r2SCAN predicts that an O vacancy in amorphous In-Ga-Zn oxide (In:Ga:Zn = 1:1:2) (162-atom sample no. 7) (remark: a learned potential made the glass; not checked against measurements) has a site-averaged energy over all O sites above the lowest-energy form found, q = +2, locally relaxed of 1.84 eV and a spread (standard deviation) of the site energies over all O sites in charge state +2, each locally relaxed of 0.72 eV.
r2SCAN predicts that oxygen vacancy in amorphous mixed In–Ga oxide, metal ratio In:Ga = 1:2 (180-atom sample no. 3) (remark: a learned potential made the glass; not checked against measurements) has a site-averaged energy over all O sites above the lowest-energy form found, q = +2, locally relaxed of 1.60 eV and a spread (standard deviation) of the site energies over all O sites in charge state +2, each locally relaxed of 0.71 eV.